Calculated properties

## zinc silicate phase III, -0.5% biaxial strain in the (010) plane
DD-PBE0 results
calculated band gap: 6.30 eV
measured: unstrained Zn2SiO4 (willemite, R-3): band gap = 5.4 eV

## PtFeRe (P3m1)
HLE17 results
remark: not the ground state
calculated band gap: 0.00 eV

## PtRh2ScB (P4/mmm), on the lattice of ScRh2NiB
hybrid DFT (HSE06) results
calculated band gap: 0.00 eV

## CuNiRuTa (Pmmm)
HISS results
calculated band gap: 0.00 eV